Computed values

[r²SCAN] Y4GeP3 (Pm-3m): volume = 23.5 Å³/atom
[r²SCAN] Pt2ZnIn2 (Immm): states at the Fermi level per eV per atom of its element (Pt 5d) = 0.21, states at the Fermi level per eV per atom of its element (Zn 3d) = 0.010, states at the Fermi level per eV per atom of its element (In 5s) = 0.090, states at the Fermi level per eV per atom of its element (In 5p) = 0.33
[r²SCAN] Ca2Ni4SbAs3 (P-4m2): states at the Fermi level = 0.57 per eV per atom
[r²SCAN] U3TiGe5 (P63/mcm): electrons per atom (filled shells, Ge 4s) = 1.3, band centre from the Fermi level (filled shells, Ge 4s) = -8.24 eV, electrons per atom (filled shells, Ge 4p) = 2.5, band centre from the Fermi level (filled shells, Ge 4p) = -2.28 eV
[r²SCAN+rVV10] GeAsP (P1): electron mass within layers = 0.30 m_e, electron density of states mass = 0.39 m_e, effective density of conduction states at 300 K = 6.2e+18 per cm³, distance to the next conduction band = 1.45 eV, hole mass = 0.51 m_e, hole mass within layers = 0.82 m_e
[r²SCAN] Y5Mg4Pd (P4/mmm): nearest neighbours (Y–Pd) = 3.08 Å, nearest neighbours (Y–Mg) = 3.26 Å
[r²SCAN+U] W2O4(PO4) (P212121): colour CIELAB (L*) = 46, colour CIELAB (a*) = -12, colour CIELAB (b*) = 22, colour CIELAB (C*) = 25
[r²SCAN] Ba2Pd2In3 (C2/m): resistivity times mean free path along worst axis = 30.4 ×10⁻¹⁶ Ω m²
[r²SCAN+rVV10] zinc-blende magnesium telluride: shear modulus = 13.2 GPa, Young's modulus = 35.5 GPa, Poisson ratio = 0.35, density = 3.78 g/cm³, hydrostatic bulk modulus = 38.5 GPa, universal anisotropy index = 1.0; vs measured: MgTe (β, wurtzite, P63mc): density 3.81 g/cm³
[r²SCAN] CaPd3Sn2 (C2/m): resistivity times mean free path along worst axis = 32.9 ×10⁻¹⁶ Ω m²
[r²SCAN] Y2ScInN (P4/mmm): reflectance (450 nm) = 49 %, reflectance (550 nm) = 50 %, reflectance (633 nm) = 56 %, reflectance (650 nm) = 54 %
[r²SCAN] Sc2NiIrGa4 (Amm2): calculated band gap = 0.00 eV
[r²SCAN+rVV10] Sr2GeSe2S2 (P21/m): field gradient Vzz (Ge) = 1.70 ×10²¹ V/m², field gradient's asymmetry (Ge) = 0.10, quadrupole coupling size (Ge) = 8.07 MHz, highest NQR line (Ge) = 1.34 MHz, field gradient Vzz (S) = 12.9 ×10²¹ V/m², field gradient's asymmetry (S) = 0.07
[r²SCAN shifted to the HSE06 gap] Hg4As2O7 (Pnma): calculated onset above band gap = 0.27 eV, onset of direct absorption at 10 per μm = 3.65 eV, direct absorption at 589 nm = 0.00 per μm, efficiency of an ideal solar cell 0.5 μm thick by direct absorption = 11.0 %
[r²SCAN shifted to the HSE06 gap] Li4YNp3Se8 (R-3m): calculated onset above band gap = 0.04 eV, onset of direct absorption at 10 per μm = 1.96 eV, direct absorption at 589 nm = 15 per μm, efficiency of an ideal solar cell 0.5 μm thick by direct absorption = 31.1 %
[r²SCAN+U] NiRhF4 (P-1): distance to the next valence band of its spin = 0.00 eV